compound	symmetry	lab value	method	result
BaPt3Al2	P6/mmm	-	r²SCAN	elastic stiffness constant C11 198 GPa; elastic stiffness constant C12 73.6 GPa; elastic stiffness constant C13 97.8 GPa; elastic stiffness constant C33 229 GPa; elastic stiffness constant C44 62.5 GPa
VMo2O6	P42/mnm	-	r2SCAN+U	mean atoms-in-molecules (AIM) basin volume for V 7.2 Å^3; mean atoms-in-molecules (AIM) basin volume for Mo 10.4 Å^3; mean atoms-in-molecules (AIM) basin volume for O 11.8 Å^3
K2UPuO6	Fm-3m	-	r2SCAN+U	mean atoms-in-molecules (AIM) basin volume for K 18.5 Å^3; mean atoms-in-molecules (AIM) basin volume for U 14.1 Å^3; mean atoms-in-molecules (AIM) basin volume for Pu 16.1 Å^3; mean atoms-in-molecules (AIM) basin volume for O 15.5 Å^3
K2BaIrO5	Immm	-	r²SCAN	energy above the ground-state hull 0.0 meV atom⁻¹; energy of cohesion 4.48 eV atom⁻¹; density ρ 5.64 g/cm³; ΔH_f (incl. SOC) -1.708 eV atom⁻¹
TlMnFeS3	P-1	-	r²SCAN	E_form -0.70 eV atom⁻¹
cesium lithium chromate	P21/c	-	r²SCAN	V_zz at the Cs nucleus -2.06 ×10²¹ V/m²; η of the EFG at Cs 0.78; Cs quadrupolar coupling constant C_Q (absolute value) 0.171 MHz; highest Cs NQR frequency 0.034 MHz; V_zz at the Li nucleus 0.025 ×10²¹ V/m²; η of the EFG at Li 0.33
Sr3Hf2O7	Ccce	-	r2SCAN shifted to the HSE06 gap	RI (long-wavelength limit) 1.93; electronic part of the relative permittivity (ε_el) 3.71; refractive index at 589 nm 1.96; long-wavelength birefringence 0.027; Δn(589 nm) 0.028; Abbe no. 42
NiCl2·6H2O	C2/m	refractive index 1.617 (nickelbischofite, at 589 nm, single value for biaxial crystal)	r2SCAN+U+rVV10 shifted to the HSE06 gap	refractive index n for 589 nm light polarised at 22° to the c axis 1.57; real part of the refractive index for E ∥ b at 589 nm 1.58; 589 nm refractive index along an indicatrix axis inclined at 11° to a 1.65
Ba2LaTe3	C2/m	-	r2SCAN+rVV10	occupied Te 5s band centre relative to E_F -11.80 eV; tellurium 5p occupation number per atom 5.0; occupied Te 5p band centre relative to E_F -3.52 eV
Ba2Ir2In3Sn	Cm	-	r²SCAN	elastic stiffness constant C46 0.6 GPa
La4N3S	R-3m	-	r²SCAN	mean atoms-in-molecules (AIM) basin volume for La 20.8 Å^3; mean atoms-in-molecules (AIM) basin volume for N 17.3 Å^3; mean atoms-in-molecules (AIM) basin volume for S 27.0 Å^3
Pd2P	Fm-3m	-	r²SCAN	imaginary part of the dielectric constant due to interband transitions at 3 eV 5.2; imaginary part of the dielectric constant due to interband transitions at 5 eV 11
Y2Pt4Ga3	Cmce	-	r²SCAN	Fermi-level density of states 0.45 per eV per atom
FrUSe3	Pm-3m	-	r2SCAN+rVV10	E_form -1.45 eV atom⁻¹
SrGaGe	P-6m2	-	r²SCAN	average QTAIM charge of Sr 1.35 e; average QTAIM charge of Ga -0.36 e; average QTAIM charge of Ge -0.98 e
Cs3Rb3Zn2O5	Cm	-	r²SCAN	atomic volume 23.9 A^3/atom
Na2LaNpS4	P2/m	-	r²SCAN	maximum spin moment within an atomic sphere 3.67 μ_B
LiSrHoSe3	C2/m	-	r2SCAN+rVV10	holmium 5d occupation number per atom 1.9; selenium 4p occupation number per atom 5.1; centre of gravity of the occupied Se 4p states with respect to the top of the valence band -1.83 eV
Ti2VO3(PO4)	P1	-	r2SCAN+U	elastic stiffness constant C45 -17.9 GPa; elastic stiffness constant C46 -7.6 GPa; elastic stiffness constant C56 -2.3 GPa
La3CuGa10	Pmmm	-	r²SCAN	imaginary part of the dielectric constant due to interband transitions at 0.5 eV 44; imaginary part of the dielectric constant due to interband transitions at 0.75 eV 36; imaginary part of the dielectric constant due to interband transitions at 1 eV 35; imaginary part of the dielectric constant due to interband transitions at 1.25 eV 33; imaginary part of the dielectric constant due to interband transitions at 1.5 eV 32; imaginary part of the dielectric constant due to interband transitions at 2 eV 25
C10H8CdN2O2S2	P21/c	-	r2SCAN+rVV10	effective hole mass along a direction 4° from the a axis 0.55 m0; hole effective mass at 4° from the normal to the ab plane 4.3 m0
CaAgCl3	C2/m	-	r2SCAN+rVV10	average QTAIM charge of Ag 0.58 e; average QTAIM charge of Ca 1.60 e; average QTAIM charge of Cl -0.73 e
BiGaCrO6	P42nm	-	r²SCAN	E_form -1.61 eV atom⁻¹
Ag2SbTe3	Immm	-	r2SCAN+rVV10	orbital-resolved DOS at E_F for Ag 4d (eV⁻¹ per Ag atom) 0.19; orbital-resolved DOS at E_F for Sb 5s (eV⁻¹ per Sb atom) 0.078; orbital-resolved DOS at E_F for Sb 5p (eV⁻¹ per Sb atom) 0.28; orbital-resolved DOS at E_F for Te 5s (eV⁻¹ per Te atom) 0.018; orbital-resolved DOS at E_F for Te 5p (eV⁻¹ per Te atom) 0.71
C16H28Cl2Pt	P-1	-	r2SCAN+rVV10 shifted to the HSE06 gap	energy at which direct absorption first reaches 1 per micrometre 3.96 eV; calculated excess of the optical onset over the energy gap 0.03 eV; energy at which direct absorption first reaches 10 per micrometre 4.81 eV; direct absorption coefficient at 589 nm 0.00 per μm; η_max of an ideal 0.5 μm thick solar cell (direct transitions only) 0.0 %
K2TlPuBr6	P21/c	-	r2SCAN+U	energy above the ground-state hull 22 meV atom⁻¹; density ρ 4.48 g/cm³
La4Ni6Al23	C2/m	-	r²SCAN	aluminum 3p occupation number per atom 2.1; occupied Al 3p band centre relative to E_F -3.67 eV
La4Sb2AsSe	P2/m	-	r2SCAN+rVV10	mean atoms-in-molecules (AIM) basin volume for La 23.9 Å^3; mean atoms-in-molecules (AIM) basin volume for Sb 43.0 Å^3; mean atoms-in-molecules (AIM) basin volume for As 36.9 Å^3; mean atoms-in-molecules (AIM) basin volume for Se 35.1 Å^3
Ba2RhIrGa6	C2/m	-	r²SCAN	imaginary part of the dielectric constant due to interband transitions at 0.5 eV 22; imaginary part of the dielectric constant due to interband transitions at 0.75 eV 22; imaginary part of the dielectric constant due to interband transitions at 1 eV 26; imaginary part of the dielectric constant due to interband transitions at 1.25 eV 23; imaginary part of the dielectric constant due to interband transitions at 1.5 eV 24; imaginary part of the dielectric constant due to interband transitions at 2 eV 25
Rb3Pb2NpSe6	C2/m	-	HSE06	calculated bandgap 0.00 eV
La5Co2Cu5	C2/m	-	r²SCAN	net spin moment 0.00 μB per atom
tetragonal Rb2TeI6	P4/mnc	-	r2SCAN+rVV10	basal-plane hole effective mass 0.62 m0; m_h* (∥ c) 28 m0